glassy As2Se3, reaction Se-Se + H2O → Se-OH + H-Se of one molecule with one Se-Se bond, at one 2.36 Å bond picked for a low product, with the attacked Se bonded to 1 Se and 1 As, and the leaving Se to 1 Se and 1 As at an angle of 108° to the bond, at the transition state by r²SCAN+rVV10 (remark: a learned potential made the glass; other bonds change too; the highest of 2 saddles; a higher saddle may lie on the way) → ν_imag (rest of the glass frozen) 382 cm-1, Se···Se separation between the attacked centre and the departing atom 2.39 Å, Se(attacked)–O(molecule) distance 2.94 Å, distance between the O of the molecule and the transferred H 1.60 Å, Se···H distance (leaving atom to transferred atom) 1.58 Å
Si-rich hydrogenated amorphous silicon nitride (a-SiN:H, 13 at.% H, Si52N56H16 supercell), reaction Si-H + HCl → Si-Cl + H2 of one molecule with one Si-H bond, at one 1.48 Å bond picked as typical, with the attacked Si bonded to 1 H, 2 N and 1 Si, and the leaving H to 1 Si, at the transition state by r²SCAN+rVV10 (remark: the glass is a bond-switching model; the highest of 2 saddles; a higher saddle may lie on the way) → ν_imag (rest of the glass frozen) 111 cm-1, leaving-group distance d(Si–H_lg) at the attacked Si 2.47 Å, Si(attacked)–Cl(molecule) distance 3.15 Å, distance between the Cl of the molecule and the transferred H 2.37 Å, separation between the leaving and transferred hydrogen atoms 0.76 Å
glassy Hf2Si2O5N2, reaction Si-N + H2 → Si-H + H-N of one molecule with one Si-N bond, at one 1.74 Å bond picked as typical, with the attacked Si bonded to 1 O and 3 N, and the leaving N to 2 Si and 1 Hf at angles of 91° and 138° to the bond, at the transition state by r²SCAN+rVV10 (remark: a learned potential made the glass; other bonds change too; the attacked bond doesn't fully break) → ν_imag (rest of the glass frozen) 1056 cm-1, leaving-group distance d(Si–N_lg) at the attacked Si 2.05 Å, separation between the Si under attack and the incoming molecule's attacking H 1.67 Å, distance of the transferred hydrogen from the incoming molecule's attacking hydrogen 0.98 Å, N···H distance (leaving atom to transferred atom) 1.38 Å
fluorosilicate glass (SiOF) with 7% F (modelled as Si36F8O68), reaction Si-F + H2S → Si-SH + HF of one molecule with one Si-F bond, at one 1.58 Å bond picked as typical, with the attacked Si bonded to F at 1.58, O at 1.60, O at 1.60 and O at 1.62 Å, and the leaving F to 1 Si, at the transition state by r²SCAN+rVV10 (remark: the glass is a bond-switching model) → ν_imag (rest of the glass frozen) 555 cm-1, leaving-group distance d(Si–F_lg) at the attacked Si 1.99 Å, Si(attacked)–S(molecule) distance 2.32 Å, distance between the S of the molecule and the transferred H 1.58 Å, F···H distance (leaving atom to transferred atom) 1.19 Å
amorphous organosilicate dielectric (SiCOH) with a CH2 bridge fraction of 0.25 (model composition Si32C16O48H32), reaction Si-C + H2S → Si-SH + H-C of one molecule with one Si-C bond, transition state for one representative 1.85 Å Si–C bond, attacked Si coordinated by 2 O and 2 C, leaving C by 2 H and 2 Si at 110°, 110° and 111° to that bond by r²SCAN+rVV10 (remark: the glass is a bond-switching model) → ν_imag (rest of the glass frozen) 337 cm-1, leaving-group distance d(Si–C_lg) at the attacked Si 2.21 Å, Si(attacked)–S(molecule) distance 2.65 Å, distance between the S of the molecule and the transferred H 1.90 Å, C···H distance (leaving atom to transferred atom) 1.21 Å
glassy Zn2SiO4, reaction Zn-O + NH3 → Zn-NH2 + H-O of one molecule with one Zn-O bond, transition state, typical 1.98 Å bond, attacked Zn [4 O], leaving O [1 Si, 2 Zn, 100° and 121° to the bond] by r²SCAN+rVV10 (remark: a learned potential made the glass; other bonds change too; the attacked bond doesn't fully break) → ν_imag (rest of the glass frozen) 97 cm-1, leaving-group distance d(Zn–O_lg) at the attacked Zn 2.31 Å, Zn(attacked)–N(molecule) distance 2.10 Å, distance between the N of the molecule and the transferred H 1.85 Å, O···H distance (leaving atom to transferred atom) 0.99 Å